First-principles data

the gas-phase reaction GeCl3(OiPr) → GeHCl3 + Me2CO
functional: r2SCAN-D4//PBE0-D3(BJ)
remark: not checked against measurements
reaction enthalpy ΔHr at T = 298 K: 86.7 kJ/mol

aqueous conversion of [HfCl5(H2O)]⁻ (octahedral, singlet) to [HfCl5(H2O)2]⁻ (pentagonal bipyramidal, singlet), balanced by liquid water
functional: r2SCAN-D4/SMD//B3LYP-D4 with no outer waters
remark: not checked against measurements
standard Gibbs energy difference (products − reactants) at 25 °C: 24.3 kJ/mol

clean monoclinic WO3(001), ordered monolayer of the thiol C6H6S (R-SH → RS* + H*, R = phenyl, H* on a surface anion), 1.84 molecules per nm², 1 per cell
functional: rev-vdW-DF2
remark: protons moved, so the layer isn't quite the equation's product
⟨N_bonds⟩ (molecule–surface): 1 per molecule
length of the bond between the molecule's sulfur atom and the surface tungsten atom: 2.87 Å

reaction Ru(EtCp)(dmpd)(g) + 38 O3(g) → Ru(s) + 14 CO2(g) + 38 O2(g) + 10 H2O(g), dmpd: 2,4-dimethylpentadienyl
functional: rev-vdW-DF2
remark: this method missed its lab check, putting depositions too far uphill
ΔE_rxn (electronic): -128.40 eV
free energy of reaction, ΔGr, at 200 °C and a partial pressure of 1 bar for each gas: -143.75 eV
free energy of reaction, ΔGr, at 300 °C and a partial pressure of 1 bar for each gas: -147.09 eV
free energy of reaction, ΔGr, at 400 °C and a partial pressure of 1 bar for each gas: -150.33 eV

diamond (carbon), substitutional Fe impurity (Fe_C), net spin 1 μB at charge +1 and 0 μB at charge 0
functional: HISS
remark: such barriers missed their lab check, and real ones can be far lower
Marcus hole-capture barrier, q = 0: 1.23 eV

4H-carborundum, Au at the Si position (Au_Si), on the hexagonal site of Si, net spin 3 μB at charge 0 and 2 μB at charge -1
functional: r2SCAN
remark: this method missed its lab check
charge-state transition level (0/1-) referenced to the VBM: 1.25 eV
charge-state transition level (0/1-) under the CBM: 1.36 eV

Cd-substituted InP (F-43m, 3.7% Cd occupancy on the In site, 7.3×10²⁰ cm⁻³), periodic array of neutral dopants, at the undoped r2SCAN+rVV10 lattice
functional: r2SCAN
remark: the same calculation in HSE06 missed its lab check
relative change in the optical effective mass due to spin-orbit coupling for the undoped host at the same hole density in the rigid-band approximation: 7 %

N2 + O channel of gas-phase N2O dissociation, parent molecule: nitrous oxide
functional: CCSD(T)//ωB97X-D3(BJ)
remark: not checked against measurements
BDE at 0 K: 1.57 eV

rhombohedral lithium metaniobate in R3c, rhombohedral, LiNbO3-type structure, in biaxial tension in (0001), equal strains in the plane, free along its normal
functional: r2SCAN
biaxial elastic modulus M at small strain: 230 GPa

bare Rh(111) slab, surface Rh atom (bonded to H and 9 Rh, and to C of the adsorbate; 0.1 Å above the adsorbate-free surface's top heavy atom) beside intact adsorbed CH2, coverage 1.01 per nm²
functional: r2SCAN on r2SCAN+rVV10 geometries
remark: at best metastable, as a reacted form is lower
ground-state Bader charge of Rh: 0.07 e
Bader charge on Rh in the core-hole state, including the charge of the hole: -0.05 e

polycrystalline fcc Ir interconnect line with no liner, trench twice as deep as wide, 295 K, diffuse walls, grains as long as the conductor is wide
functional: r2SCAN + a Boltzmann-Landauer line model
remark: not checked against measurements; some of the line model's inputs missed their lab checks; the comparison may favor copper; the functionals differ widely on the bulk resistivity
resistance relative to a 2 nm-lined Cu line at a trench width of 10 nm: 0.620
resistance relative to a 2 nm-lined Cu line at a trench width of 20 nm: 1.21
resistance relative to a 2 nm-lined Cu line at a trench width of 50 nm: 1.88

amorphous SiO2 with 4.1 OH per nm², reaction O-H* + (O)2AlEt* → (O)3Al* + C2H6 (later ligand exchange; following O-H* + AlEt3 → O-AlEt2* + C2H6 and then O-H* + O-AlEt2* → (O)2AlEt* + C2H6; the grafted Al is bonded to two O of the surface), 1.45 nm² cell
functional: transition-state theory on ωB97M-V//r2SCAN+rVV10 with a CCSD(T) cluster correction
remark: r2SCAN+rVV10 missed its lab check on barriers; may be largely strain; one patch of a glass that a learned potential made
log10[k(100 °C)/s⁻¹]: -7.7
log10[k(200 °C)/s⁻¹]: -3.5
log10[k(300 °C)/s⁻¹]: -0.7
log10[k(400 °C)/s⁻¹]: 1.3

extra Ga atom in organosilicate glass (SiCOH) whose bridges are one-quarter CH2, charge 0, mean over cells' lowest sites
functional: r2SCAN+rVV10 on r2SCAN geometries
remark: not checked against measurements; the glass is a bond-switching model
E_sol vs. bulk Ga: 2.41 eV
E_sol vs. isolated Ga atom: -0.62 eV

HfO2:Al (12.5 cat%) in the monoclinic P21/c phase with compensating V_O on 3.12% of sites, clamped to the polar phase's (111) plane at -2% biaxial strain, in its own lowest orientation, one quasi-random Hf28Al4O62 cell
functional: r2SCAN+rVV10
density (ρ): 9.430 g/cc
effective polar vibrational mode frequency: 327 cm^-1

Mo(CO)6 adsorbed on Si(110), with one H on each top Si atom, coverage 0.80 per nm², intact
functional: HSE06-D3//r2SCAN+rVV10
remark: not checked against measurements
electronic adsorption energy ΔE_ads, exothermic negative: -0.42 eV

B2 ruthenium monoaluminide in Pm-3m, cubic, Co at the Ru position (Co_Ru)
functional: PBEsol
remark: not checked against measurements
hydrostatic strain-induced shift in formation energy at ΔV/V = -1.5%: -69 meV
hydrostatic strain-induced shift in formation energy at ΔV/V = +1.5%: 64 meV
formation energy relative to the unstrained crystal at -2% biaxial strain in the (001) plane: -108 meV
formation energy relative to the unstrained crystal at +2% biaxial strain in the (001) plane: 80 meV
formation energy relative to the unstrained crystal at -1% strain under [100] uniaxial stress: -17 meV
formation energy relative to the unstrained crystal at +1% strain under [100] uniaxial stress: 14 meV